Simulation summary

pristine Mo(110), bis(acetylacetonato)dioxomolybdenum adsorbed on a full inhibitor layer of acetylacetone (enol) (bound by Hacac → C5H7O2* + ½ H2; 3.3 per nm²), less one molecule per cell,, lateral cell area: 1.54 nm² | r2SCAN+rVV10 (remark: the inhibitors move aside, over an unknown barrier) | nearest-neighbor distance from the molecule's O to surface Mo: 2.03 Å | height of the precursor Mo atom above the topmost heavy atom of the undisturbed layer: -0.7 Å | adsorbate net charge from Bader analysis: -1.96 e